Computed values

We ran DFT (r2SCAN) on RhF3 (rhodium trifluoride) (R-3c, No. 167) (remark: without LO-TO splitting) and found that its highest optical phonon frequency at Γ is 566 cm^-1. When InLaS3Zn (Pnma, No. 62) is calculated with DFT (r2SCAN) (remark: without LO-TO splitting), the highest optical phonon frequency at Γ is 330 cm^-1. We ran r²SCAN+rVV10 on AgErP2Se6 (P-31c, No. 163) (remark: without LO-TO splitting) and found that its highest optical phonon frequency at Γ is 473 cm^-1. When Ag2ScAlSe4 (Pmn21) is calculated with r²SCAN+rVV10 (remark: without LO-TO splitting), the highest optical phonon frequency at Γ is 364 cm^-1.